Calculations on LuHfNO2 [Pmma] with mBJ yield a mean electron mass of 0.52 m_e.
Calculations on Ca$_2$ScNbO$_6$ [I4/m, tetragonal] with GGA-PBEsol (remark: doubtful) yield a mean electron mass of 0.98 m_e.
Calculations on SnSiC$_2$ [P-6m2, hexagonal] with rev-vdW-DF2 yield a mean electron mass of 0.32 m_e.
With rev-vdW-DF2, we obtain for BaO (barium monoxide) [P4/nmm, tetragonal] (on the lattice of PbO) a mean electron mass of 0.34 m_e. Measurements on unstrained BaO (phase not stated) find an electron mass of 0.86 m_e (500 to 700 K, polaron, Hall mobility).
Calculations on Pb$_2$TiSnO$_6$ [Amm2, orthorhombic] (+6.75% shear strain between [001] and [010]) with PBEsol+U yield a mean electron mass of 0.43 m_e.
Calculations on K$_3$CuCr$_2$O$_8$ [P-3m1, trigonal] with r2SCAN meta-GGA yield a mean electron mass of 2.40 m_e.
With GGA-PBE, we obtain for InGa$_2$AlO$_6$ [Cm, monoclinic] (+2% uniaxial strain along [001], other dimensions held) a mean electron mass of 0.24 m_e.
With GGA-PBE, we obtain for Zr$_3$Si$_3$N$_8$ [P-6, hexagonal] a mean electron mass of 0.45 m_e.